Computed values

crystal, space group, system, method, remark, DOS within ~0.4 eV of EF [states/eV per atom]
Mg4PbP2As2, P4/mmm, "neutral interstitial F, supercell size: 36 atoms", DFT (PBE), doubtful, 0.510